compound; symmetry; system; functional; remark; result
one adsorbed Pd atom on the bare (101̄0) surface of AlN; -; unreacted with the surface; r2SCAN+rVV10; this method missed its lab check; single-atom adsorption strength relative to the gas-phase atom (higher = more strongly bound) 3.05 eV
niobium silicide NbSi₂; P6₂22, hexagonal; H interstitial defect; r2SCAN; not checked against measurements; "formation energy relative to the most stable H site in the extreme Nb-rich limit, where a native defect has zero formation energy 0.00 eV; formation energy relative to the most stable H site in the extreme Si-rich limit, where a native defect has zero formation energy 0.33 eV; formation energy relative to the most stable H site, at the midpoint of the chemical potential range 0.00 eV"
3C-SiC; F4̄3m, cubic; N interstitial defect, 3C polytype, charge +2, spin 1/2, about C2v symmetry, nucleus: Si with 4 C at 1.86 to 1.89 Å, 4.38 Å from the atom with the most spin, mean of 4 alike; PBEsol on HSE06 geometries; -; N↑ − N↓ in the atom's Voronoi cell 0.006 electrons
the gas-phase reaction GeMe3Et → GeMe3 + Et; -; -; PBE0-D3(BJ); -; "BDE_298 308.8 kJ mol⁻¹; ΔrS(298 K, 1 bar) 186 J/(mol K)"
bare TiN(100); -; full inhibitor layer of hexamethyldisilazane (bound by SiMe3(NHSiMe3) → Si2C6H18N* + ½ H2), 1.78 nm² cell, 1.7 molecules per nm²; rev-vdW-DF2//r2SCAN+rVV10; "r2SCAN+rVV10 missed its lab check on layers' densities and losses; its electronic state is in doubt"; "average reaction energy per molecule -0.81 eV; reaction energy for reinstating the most weakly bound molecule in the layer -0.98 eV"
Cu; Fm3̄m, cubic; Mn impurity on the (111) surface, close-packed A step (square microfacet), unreconstructed vicinal (557) surface, terrace width 12.4 Å, one Mn per 7.6 Å of step length; PBEsol; "not checked against measurements; the binding is too near zero to tell its sign"; "E_terrace − E_step (total energies at the most stable site of each kind, positive if the step is preferred) 0.03 eV; change in step energy per unit length on moving Mn from the terrace to the step -4 meV/Å; base-10 logarithm of the occupation of the most favourable step site relative to the most favourable terrace site (dilute Boltzmann approximation, 25 °C) 0.6; base-10 logarithm of the occupation of the most favourable step site relative to the most favourable terrace site (dilute Boltzmann approximation, 200 °C) 0.4; base-10 logarithm of the occupation of the most favourable step site relative to the most favourable terrace site (dilute Boltzmann approximation, 400 °C) 0.3"
single gas-phase pair of neutral Na and Pb atoms; -; lowest potential curve found, separated-atom asymptote set to zero; scalar-relativistic r2SCAN; "not checked against measurements; lacks spin-orbit coupling, which matters here"; "interaction energy at a separation of 0.9 Å 186.8 eV; interaction energy at a separation of 1 Å 120.8 eV; interaction energy at a separation of 1.1 Å 77.76 eV; interaction energy at a separation of 1.2 Å 50.69 eV; interaction energy at a separation of 1.3 Å 33.57 eV; interaction energy at a separation of 1.4 Å 22.57 eV"
clean (110) facet of W; -; "reaction BuSH → SBu* + H* (by S-H scission; BuSH = butanethiol), 1.13 nm² of surface per supercell"; optB88-vdW//r2SCAN+rVV10; not checked against measurements; E(adsorbed products) − E(separated reactants) -3.32 eV
reaction of H₃O⁺(aq) with the Y₂O₃ model cluster Y(OH)F(H₂O)-OY(OH)₂(H₂O) that hydrolyzes the Y–O bond; -; extra explicit H2O: 3, etchant: 1 mol/L, reaction type: hydrolysis; ωB97M-V/SMD//B3LYP-D4; "this method missed its lab check; the change with temperature is unreliable; the metal has fewer neighbors than in many solids, so may react far more easily than its film; the metal may hold too few waters; ωB97M-V's barriers on metals are below measured ones; forms with a further bridge, which can be much lower, were left out"; "ΔG‡(80 °C, largest rise from reactants or any earlier minimum) 45.8 kJ mol⁻¹; per-bond log10 TST rate (rate in s⁻¹) for 1 M etchant at T = 80 °C 6.1; ΔG‡(160 °C, largest rise from reactants or any earlier minimum) 48.4 kJ mol⁻¹; per-bond log10 TST rate (rate in s⁻¹) for 1 M etchant at T = 160 °C 7.1"
lutetium silicide LuSi; Cmcm, orthorhombic; Lu–vacancy pair on the Si sublattice; r2SCAN; this method missed its lab check on diffusion in compounds; effective energy of formation of the defect at 300 °C, stoichiometric crystal 5.13 eV
OH-terminated amorphous SiO₂ (4.1 OH nm⁻²); -; "band of the O-H stretch of hydrogen-bonded OH bonded to Si (the higher in wavenumber of 2 such; 2 modes per cell) at the reacting site after the step O-H* + SiMe3Cl → O-SiMe3* + HCl, computational cell 1.5 nm² in area"; rev-vdW-DF2; "such values missed their lab check in r2SCAN+rVV10; one small patch, and a learned potential made the glass; the product may have lower forms"; mean harmonic wavenumber weighted by IR intensity 3440 cm-1
substitutional Br on the S site in freestanding 2H-MoS₂ monolayer; -; -; rev-vdW-DF2; not checked against measurements; formation energy of the neutral defect relative to solid Br and α-S 1.82 eV
Pca2₁ ZrO₂ with 12.5% Ti on the cation sites; -; (001) film, in-plane biaxial strain 0%, a single quasi-random Zr₂₈Ti₄O₆₄ configuration; LDA; not checked against measurements; "mean static relative permittivity at constant strain 28.6; static dielectric constant normal to the film at fixed strain 30.2; average high-frequency dielectric constant ε∞ 5.78; ε11^S (static, a = long axis) 24.2; εb at fixed strain (static) 31.3; static k value along the polar c axis at fixed strain 30.2"
amorphous Ga2O3; -; "O atom (neighbours Ga at 1.82 Å (which has 4 O), Ga at 1.90 Å (4 O), Ga at 1.92 Å (5 O); 2.94 Å from the defect) at an O vacancy (charge +1; the missing O was bonded to 3 Ga; nearest metals Ga at 1.7 Å, Ga at 1.7 Å, Ga at 1.8 Å, Ga at 3.7 Å and Ga at 3.7 Å)"; HSE06 on r2SCAN geometries; "not checked against measurements; a learned potential made the glass; this form is never the stable one in HSE06"; "¹⁷O Fermi contact term -71.0 MHz; oxygen-17 principal hyperfine parameter A of smallest magnitude -57.0 MHz; ¹⁷O hyperfine tensor eigenvalue of second-largest magnitude -58.0 MHz; principal ¹⁷O HFCC (largest in magnitude) -99.0 MHz"
polar orthorhombic (Pca21) HfO2 with Y on 3.12% of the cation sites, Gd on 3.12% of the cation sites and compensating vacancies on 1.56% of the O sites; -; stress-free, one quasi-random Hf30YGdO63 cell, uniform polarization reversal through the tetragonal structure; r2SCAN+rVV10; "the tetragonal structure is distorted; 4f levels left out"; "volume per cation at the transition state 33.56 Å3; calculated Eg (at the transition state) 4.32 eV"
gaseous WCl4⁺; -; doublet, cation of: tungsten tetrachloride; ωB97X-D3(BJ); -; "Hirshfeld charge q(W) 0.66 e; Hirshfeld partial charge on each chlorine atom 0.08 e; Hirshfeld spin population ρ_spin(W) 0.71; Hirshfeld spin density on each chlorine atom 0.07"